According to ωB97M-V//ωB97X-D3(BJ), gaseous Ir(Me-amd)2 (name: bis(N,N'-dimethylacetamidinato)iridium) (remark: not checked against measurements) has a vertical ionization energy of 6.11 eV.
At the RPBE + dilute-defect thermodynamics with r2SCAN vibrations level, the V$_{\mathrm{Si}}$ defect in CoSi$_2$ [Fm$\bar{3}$m, no. 225] (remark: the same calculation in r2SCAN missed its lab check on diffusion in compounds; the vibrations may not be converged with the k-points) shows a log10 of the equilibrium concentration per lattice site at 400 °C (stoichiometric crystal) of -15.0, a log10 of the equilibrium concentration per lattice site at 400 °C (0.2 at.% excess Co) of -13.1 and a log10 of the equilibrium concentration per lattice site at 400 °C (0.2 at.% excess Si) of -16.3.
As measured, MoB2 (phase not stated) has a formation enthalpy of -23 kcal/mol, or -0.332 eV/atom (298 K). At the r2SCAN+rVV10//rev-vdW-DF2 level, β-MoB2 [R-3m] (remark: not checked against measurements) shows an energy of formation of -0.5 eV/atom.
According to transition-state theory on optB88-vdW//r2SCAN+rVV10, the reaction [S]* + HfCp2Cl2 → Cl* + [S]Hf(C5H5)2Cl* (HfCp2Cl2 = dichlorobis(cyclopentadienyl)hafnium) at a full inhibitor layer of butanethiol (bound by BuSH → C4H9* + S* + ½ H2; 2.7 per nm²) on bare W(110) (1.48 nm² cell, gas at 10 Pa) (remark: not checked against measurements; from a constrained structure, not a true saddle; the product can fall back, so it assumes a further step that takes 1 s; the separated products may be too high; with estimated vibrations) has a log10 of the net rate per site in s⁻¹, ignoring competing reactions (150 °C) of -12.1, a log10 of the net rate per site in s⁻¹, ignoring competing reactions (250 °C) of -12.6 and a log10 of the net rate per site in s⁻¹, ignoring competing reactions (350 °C) of -13.0.
At the r2SCAN-D4//PBE0-D3(BJ) level, the gas-phase reaction Pt(CH3)2(cod) → Pt(cyclo[CH2CH2CHCHCH2CHCHCH])(CH3) + CH4 (cod: 1,5-cyclooctadiene) (remark: not checked against measurements) shows a reaction enthalpy at 298 K of 104.4 kJ/mol.
At the harmonic transition-state theory on optB88-vdW//rev-vdW-DF2 level, the surface reaction Mo(OH)Cl(ads) → MoCl(ads) + OH(ads) on Mo/N-terminated β-Mo$_2$N(001) (remark: the same calculation in rev-vdW-DF2 missed its lab check on barriers) shows a log10 of the forward rate constant in s⁻¹ (200 °C) of 2.0, a log10 of the forward rate constant in s⁻¹ (300 °C) of 4.1, a log10 of the forward rate constant in s⁻¹ (400 °C) of 5.5 and a log10 of the backward rate constant in s⁻¹ (300 °C, per site at unit coverages) of 9.8.
At the one-shot HSE06 on r2SCAN+rVV10 orbitals and geometries level, a substrate-free HfO$_2$ film 5 cation layers thick, cut parallel to the (101) plane of the tetragonal P42/nmc crystal (indexed on a 3.6 × 3.6 × 5.2 Å cell, with 1 × (O added as a peroxide) on each face per 45 Å² cell) (remark: this method missed its lab check; the k-mesh can miss a band edge) shows an ionisation energy (from the bulk band edge, mean of both faces) of 8.98 eV.
According to TASK on r2SCAN+rVV10 geometries, a wurtzite-phase Al$_{0.67}$Sc$_{0.33}$N(0001) layer between two aluminum (111) contacts held at the same potential (8 cation planes thick, ordered alloy with zigzag chains of the rarer cation, fcc Al strained to fit the film, abrupt single-domain model, with 1/3 N removed and 1/3 O added for each outermost cation at its top interface) (remark: not checked against measurements; an electrode reconstructed; such voltages were far off in lab checks, mostly with the wrong sign) has a built-in voltage (top electron barrier minus bottom, at zero displacement field) of -0.42 V.
At the r2SCAN+rVV10 level, the reaction B-O + NH3 → B-NH2 + H-O of one molecule with one B-O bond in BPSG (Si$_{28}$B$_6$P$_4$O$_{75}$ model, Si:B:P = 14:3:2) (at one 1.37 Å bond picked for a low transition state, with the attacked B bonded to 3 O, and the leaving O to 1 B and 1 Si at an angle of 144° to the bond) (remark: barely checked against measurements; the glass is a bond-switching model; other bonds change too; probably about 0.2 eV too low, to judge by coupled cluster on molecules; the highest of 3 saddles) shows a transition-state energy (relative to the free gas and the empty glass) of 0.32 eV and an activation barrier (from the molecule's lowest state beside the bond) of 0.85 eV.
At the RPBE on rescaled r2SCAN geometries level, a free-standing 0.44 nm diameter [010] nanowire of TiSi2 [Fddd] (with a the shortest axis and c the longest, 9 atoms per repeat, as Ti3Si6, 300 K, current along the wire) (remark: not checked against measurements; partly reconstructed from the ideal cut) shows a ballistic conductance (Fermi level shifted by -0.2 eV) of 0.280 G₀, a ballistic conductance (Fermi level shifted by -0.1 eV) of 0.0078 G₀, a ballistic conductance (Fermi level shifted by +0.1 eV) of 0.0168 G₀ and a ballistic conductance (Fermi level shifted by +0.2 eV) of 0.459 G₀.
According to PBE0-D3(BJ)/SMD//B3LYP-D4, the aqueous cleavage of the Ge-N bond of Ge(OH)3-NHGe(OH)3 (a cluster model of the oxidised surface of a nitride of Ge) by H3PO4 (3 further explicit waters, etchant at 1 mol/L, associative path) (remark: this method missed its lab check) has a Gibbs energy barrier at 25 °C (largest rise from the reactants or any minimum reached first) of 16.3 kJ/mol and a log10 of the Eyring rate per bond in s⁻¹ (25 °C, 1 mol/L of etchant) of 9.9.
According to rev-vdW-DF2, CH$_2$OH* → CH$_2$* + OH* on Al-terminated Al$_3$Ta(110) has a C-O distance in the transition state (breaking bond) of 2.34 Å, a magnitude of the transition state's imaginary frequency (rigid slab) of 192 cm-1, a net Bader charge on the adsorbate in the transition state of -1.37 e and a zero-point correction to the forward barrier of -0.13 eV.
At the ωB97X-D3(BJ) level, gaseous CuMe⁻ (doublet, anion of: methylcopper) shows a Cu-C distance of 1.968 Å.
At the TASK on r2SCAN+rVV10 geometries level, a short-circuited SrRuO$_3$/BaTiO$_3$/SrRuO$_3$ (001) capacitor with a tetragonal P4mm film and SrO-terminated electrodes (17 cation planes thick, ending in TiO2, at -2.2% biaxial strain, cubic perovskite SrRuO3 strained to fit the film, abrupt single-domain model) (remark: the same calculation in r2SCAN+rVV10 missed its lab check; sensitive to spin; a band edge is near the Fermi level in r2SCAN+rVV10, so carriers may spill into the film; includes any change in the interface's bonding) shows a change in the electron barrier on polarization switching (pointing away from the electrode minus toward it) of 1.41 eV.
At the rev-vdW-DF2 level, decomposition of adsorbed Ru(C$_2$H$_5$)(CO) to adsorbed Ru(CO) and adsorbed C$_2$H$_5$ on the Ru(10$\bar{1}$1) surface (remark: this method puts whole depositions too far uphill) shows a reaction energy (each species adsorbed separately) of -0.14 eV.
According to r2SCAN-D4//PBE0-D3(BJ), the gas-phase reaction Ni(dmap)2 + H2 → NiH(dmap) + Hdmap (dmap: 1-dimethylamino-2-propoxo) (remark: not checked against measurements; a ground state's spin is unsure) has a reaction enthalpy at 298 K of 170.6 kJ/mol.
At the DFT-LDA level, the 8-formula-unit SrTiO$_3$ perovskite supercell with 6 Ca substituted for Sr (one quasi-random cell, stress-free, space group P42mc, pseudocubic axes a ≤ b ≤ c) (remark: not checked against measurements) shows a lattice constant a of 3.783 Å, a lattice constant b of 3.783 Å, a lattice constant c of 3.828 Å and a volume per formula unit of 54.77 Å³.
At the PBEsol + Boltzmann transport with electron-phonon scattering level, Al$_2$PdLi [Fm$\bar{3}$m, no. 225] (remark: the same calculation in r2SCAN missed its lab check) shows a phonon-limited resistivity at 295 K of 5.74 μΩ cm and an electron mean free path at 295 K, as ρλ over the phonon-limited resistivity of 18.6 nm.
According to DFT (r2SCAN), a (110)-oriented AlAs surface [F$\bar{4}$3m, no. 216] (18.1 Å slab, relaxed in the 1×1 cell, cut between atomic planes 2.01 Å apart, with Al and As outermost on both sides, for the Al atom 0.68 Å below the outermost atom) has an outward displacement from the bulk site of -0.47 Å, a lateral displacement from the bulk site of 0.42 Å, a Bader charge of 1.88 e and a shortest Al-As distance of 2.416 Å.
According to rev-vdW-DF2//r2SCAN+rVV10, the reaction Mo(NtBu)2(NMe2)2 → Mo(NtBu)2(NMe2)* + NMe2* (Mo(NtBu)2(NMe2)2 = bis(tert-butylimido)bis(dimethylamido)molybdenum) at a full inhibitor layer of acetic acid (bound by AcOH → C2H3O2* + ½ H2; 5.6 per nm²), less one molecule per cell, on clean TiN(100) (1.78 nm² cell) (remark: not checked against measurements; a structure isn't fully relaxed; from a constrained structure, not a true saddle) has a transition-state energy (relative to the separated reactants) of 1.23 eV, an activation barrier (from the adsorbed state) of 2.17 eV and a shift of the transition-state energy by the inhibitor (inhibited less uninhibited surface, each at its best site) of 3.40 eV.
At the r2SCAN+rVV10 level, wurtzite-type AlN containing Hf at 6.25% of cation sites and charge-balancing cation vacancies at 2.08% of cation sites ((0001) film at +2% biaxial strain, one quasi-random Al44Hf3N48 cell, single domain) shows a clamped-ion piezoelectric constant e33 of -0.34 C/m², an internal-strain part of the piezoelectric constant e33 of 2.57 C/m² and a clamped-ion elastic constant C33 of 419 GPa.
At the DD-PBE0 level, Cl on O's site in amorphous In-Ga-Zn oxide (In:Ga:Zn = 1:1:2) (at an O site originally bonded to Ga at 1.88 Å, Zn at 2.02 Å, Zn at 2.07 Å, Zn at 2.08 Å, Fermi level at the conduction band minimum, against ½Cl2 and ½O2) (remark: a learned potential made the glass; not checked against measurements; one site in one model; may include the glass's own relaxation) shows a formation energy (charge +1) of 2.31 eV and a formation energy (charge -1) of 3.86 eV.
At the r2SCAN + Boltzmann transport with a constant mean free path level, D023-Ga$_3$Zr (r2SCAN structure) (remark: not checked against measurements) shows a transverse orbital magnetoresistance Δρ/ρ (averaged over three axes, with field times mean free path at 100 T nm) of 1.3 %, a transverse orbital magnetoresistance Δρ/ρ (averaged over three axes, with field times mean free path at 1000 T nm) of 40 %, a longitudinal orbital magnetoresistance Δρ/ρ (averaged over three axes, with field times mean free path at 100 T nm) of 0.81 % and a longitudinal orbital magnetoresistance Δρ/ρ (averaged over three axes, with field times mean free path at 1000 T nm) of 22 %.
According to hybrid DFT (HSE06), the Ce$_{\mathrm{Ga}}$ defect in GaN (remark: less sure for a partly filled d or f shell; the host's gap may be too narrow; not checked against measurements) has a transition level above valence band (+1/0) of 2.01 eV and a transition level below conduction band (+1/0) of 1.21 eV.
According to ωB97M-V/SMD//B3LYP-D4 with 12 explicit outer waters, the solution-phase reaction HF + [Ge(OH)$_6$]²⁻ → H$_2$O + [GeF(OH)$_5$]²⁻ (solvent: water) (remark: not checked against measurements, and ωB97M-V/SMD's mean absolute error on binding constants is 1.8 log units) has a log10 of the equilibrium constant at 25 °C of 6.1 and a standard Gibbs energy of reaction at 25 °C of -34.8 kJ/mol.
According to ωB97M-V/C-PCM//B3LYP-D4, the aqueous cleavage of the Al-O bond of [Al(OH)3-OSi(OH)3]⁻ (a cluster model of a silicate of Al) by HF with H3O⁺ (3 further explicit waters, etchant at 1 mol/L, its parts already together, a path on which the metal first binds the new group) (remark: this method missed its lab check; the metal has fewer neighbors than in many solids, so may react far more easily than its film; the metal may hold too few waters; ωB97M-V's barriers on metals are below measured ones; forms with a further bridge, which can be much lower, were left out) has a Gibbs energy barrier at 25 °C (largest rise from the reactants or any minimum reached first) of 40.6 kJ/mol and a log10 of the Eyring rate per bond in s⁻¹ (25 °C, 1 mol/L of preassociated etchant) of 5.7.
At the ωB97M-V//r2SCAN+rVV10 level, the reaction Al* + 3 F* + 2 HBr(g) → Al vacancy + AlFBr2(g) + 2 HF(g) at a top Al atom (originally bonded to 5 F) on (01$\bar{1}$2) surface of α-AlF$_3$ at its pentacoordinate site (1.92 nm² cell) (remark: r2SCAN+rVV10 missed its lab check on which materials etch) shows an overall reaction energy per atom removed of 5.90 eV.
According to RPBE//r2SCAN+rVV10, the reaction Y(CH3)2* + F* + Al(CH3)3(g) → Y(CH3)3* + AlF(CH3)2(g) at a top Y atom (originally bonded to 3 O and 3 F) on F-covered bixbyite Y$_2$O$_3$(111) with 3.1 F atoms per nm² (1.94 nm² cell) (remark: not checked against measurements; a state may be metastable) has a reaction energy of the ligand's uptake of 1.14 eV.
According to r2SCAN+rVV10, the reaction Si-O + H2O → Si-OH + H-O of one molecule with one Si-O bond in organosilicate glass (SiCOH) with CH2 as a quarter of its bridges (modelled as Si32C16O48H32) (at one 1.63 Å bond picked for a low transition state, with the attacked Si bonded to 3 O and 1 C, and the leaving O to 2 Si at an angle of 138° to the bond, at the transition state) (remark: the glass is a bond-switching model; the highest of 2 saddles) has a Bader charge of the attacked Si of 3.12 e, a Bader charge of the leaving O of -1.48 e, a Bader charge of the molecule's O of -1.43 e and a Bader charge of the transferred H of 0.66 e.
At the RPBE level, CF on the bare iridium (111) surface (coverage 0.98 per nm², intact) (remark: the same calculation in r2SCAN+rVV10 missed its lab check) shows an adsorption energy (negative if bound) of -4.79 eV.
At the rev-vdW-DF2//r2SCAN+rVV10 level, the reaction NH2* + BuPO3H2 → O2P(OH)Bu* + NH3 (BuPO3H2 = butylphosphonic acid) on AlN(0001) with 0.75 ML NH$_2$ + 0.25 ML NH$_3$ on the surface Al atoms (1.00 nm² cell) (remark: not checked against measurements; the polar slab has an unscreened field) shows a reaction energy (from the separated reactants to the separated products) of -1.02 eV.
At the DFT (r2SCAN) level, an O atom (bonded to 2 In, 1 Ga and 1 Zn; 3.04 Å from the defect) at interstitial H (charge -1; as H on metal; nearest metals In at 1.8 Å, In at 2.1 Å, Zn at 2.6 Å, Ga at 3.1 Å and In at 3.2 Å) in amorphous In-Ga-Zn oxide (In:Ga:Zn = 3:1:2) (remark: not checked against measurements; a learned potential made the glass; usually not the lowest form at this charge; without the cell's charged background, about 0.2 eV higher per unit of positive charge; with the core hole its sign may differ) shows an initial-state O 1s binding-energy shift (relative to its element's mean in the defect-free film) of 0.14 eV and an initial-state O 1s binding-energy shift (relative to the same atom without the defect) of -0.14 eV.